DFT results

## GaInZnO<sub>4</sub> (R3m), In-site Al (Al<sub>In</sub>), ordered model, neutral
DFT (PBEsol) results
remark: its small supercell probably lowers the symmetry
distance from Al to O (the 2 nearest O): 1.99 Å
stretching force constant between Al and O (the 2 nearest O): 1.5 eV/Å²
distance from Al to O (the 3rd to 5th nearest O): 2.00 Å
stretching force constant between Al and O (the 3rd to 5th nearest O): 1.1 eV/Å²
distance from Al to O (the 6th nearest O): 2.01 Å
stretching force constant between Al and O (the 6th nearest O): 0.6 eV/Å²

## gaseous SiOI⁻, singlet, anion of: iodooxosilicon
ωB97X-D3(BJ) results
zero-point energy: 0.099 eV